DFT results

## amorphous HfO2 with 6.7 OH per nm², H2O adsorbed on a full inhibitor layer of butylphosphonic acid (bound by BuPO3H2 + OH* → PC4H10O3* + H2O; 3.3 per nm²), 1.19 nm² cell
r2SCAN+rVV10 results
remark: includes a rearrangement of the surface; one patch of a glass that a learned potential made
change in the surface-normal dipole moment per cell on adsorption, positive if its positive end is on the vacuum side: 0.09 e Å
shift in the adsorption energy due to zero-point vibrations: 0.11 eV
entropy of adsorption in the harmonic approximation at 250 °C and 1 bar: -164 J/(mol K)

## gas-phase dissociative electron attachment e⁻ + BCl2(NMe3) → BCl2⁻ + NMe3
CCSD(T)//ωB97X-D3(BJ) results
remark: not checked against measurements
thermodynamic threshold energy at 0 K: 0.09 eV

## amorphous InGaZnO4, O atom (neighbours Ga at 1.91 Å (which has 4 O), Ga at 1.98 Å (4 O), Zn at 2.15 Å (4 O), In at 2.20 Å (5 O); 3.62 Å from the defect) at an O vacancy holding one H (charge +1; as H on metal; the missing O was bonded to 1 In, 1 Ga and 2 Zn; nearest metals Ga at 1.9 Å, Zn at 2.3 Å, Zn at 2.4 Å, In at 2.5 Å and Zn at 3.2 Å)
HSE06 on r2SCAN geometries results
remark: such values missed their lab check; a learned potential made the glass
¹⁷O QCC (C_Q): -2.99 MHz
quadrupole asymmetry parameter η: 0.89

## As dangling bond (backed by one As, one Ga and one In) with added F near the interface of Al2O3 on As-terminated In0.5Ga0.5As(001), 0.9 Å into the In0.5Ga0.5As from interface 1, the upper As-terminated (001) face of In0.5Ga0.5As against Al2O3
r²SCAN results
remark: one site in one model; the site was built around H, so may be tight; a lower structure may be missing; the passivant doesn't stay bonded at the defect; the defect moves or rebonds away from this site; not checked against measurements
energy released on binding a free F atom, with the defect in charge state -1 both before and after: 5.40 eV
energy released on binding a free F atom when EF lies at the top of the In0.5Ga0.5As valence band: 5.40 eV
binding energy with respect to free atomic fluorine for a mid-gap Fermi level in In0.5Ga0.5As (positive means favourable): 5.40 eV
binding energy with respect to free atomic fluorine for a Fermi level at the In0.5Ga0.5As conduction-band edge (positive means favourable): 5.46 eV

## the reaction SiCl2I* → SiCl2* + I* on Si-terminated TiSi(210) (axes b < c < a)
rev-vdW-DF2 results
Si-I bond length in the transition state (breaking bond): 3.27 Å
abs(ν_imag) at the TS, rigid slab: 54 cm^-1
q_ads(TS), net Bader charge: -0.82 e
ZPE difference between transition state and initial state: -0.01 eV

## CH2CCHC(CH2)OH(ads) on the mixed Sc–Si termination of ScSi(010) (unit cell edges c < a < b)
r2SCAN+rVV10//rev-vdW-DF2 results
remark: the same calculation in rev-vdW-DF2 missed its lab check on binding energies
ΔG of adsorption at 200 °C and a pressure of 10 Pa, harmonic adsorbate model: -1.82 eV
ΔG of adsorption at 300 °C and a pressure of 10 Pa, harmonic adsorbate model: -1.53 eV
ΔG of adsorption at 400 °C and a pressure of 10 Pa, harmonic adsorbate model: -1.24 eV

## α-Al2O3 (surface orientation (0001), no adsorbates), ordered monolayer of the phosphonic acid C11H25O3P (R-PO(OH)2 → RPO3H* + H*, R = undecyl, H* on a surface anion), 2.56 molecules per nm², 1 per cell
r2SCAN+rVV10 on rev-vdW-DF2 geometries results
remark: this kind of calculation missed its lab check; such changes were mostly too negative; protons moved, so the layer isn't quite the equation's product; includes a rearrangement of the surface
work function shift ΔΦ on coating (vacuum-level step, excluding band bending): -0.28 eV

## SiO2 on Si(001), Si dangling bond (backed by three Si, a centre of the Pb family) near the interface, 0.9 Å into the Si from interface 1, total charge +1, reaction: Si-H + H on an anion → bare Si + H2
r²SCAN results
remark: one path at one site in one model; the H2 is bound to the site; may include a change elsewhere in the stack; the reactants have a lower arrangement; the same calculation in HSE06 missed its lab check
forward activation energy: 0.81 eV
reaction energy: 0.41 eV

## one Bi atom on a free-standing 1H-MoS2 monolayer with a top-bottom S vacancy pair at the closest possible separation
HSE06+rVV10 on r2SCAN+rVV10 geometries results
remark: not checked against measurements
through-sheet diffusion barrier from where the atom lands: 3.71 eV

## Ta (space group Im-3m), freestanding 1.82-nm-thick (100)-oriented thin film, 11 atomic layers
RPBE on rescaled r2SCAN geometries results
remark: this method missed its lab check on elements' work functions
work function: 3.64 eV

## ferroelectric NbLiO3, sodium replacing lithium (NaLi)
r²SCAN results
no. of unpaired electrons for defect charge +4: 0.0
no. of unpaired electrons for defect charge +3: 1
no. of unpaired electrons for defect charge +2: 0.0
no. of unpaired electrons for defect charge 0: 0.0

## Cu substituting for Al at the Σ3 (112)[1-10] symmetric tilt grain boundary in RuAl with the CsCl structure, one solute atom per 0.87 nm²
RPBE results
remark: not checked against measurements; a lower, rearranged form isn't counted
solute-induced change in the work of separation per solute atom in the Rice-Wang model, lowest-energy site on either fracture surface (negative = embrittling): -0.24 eV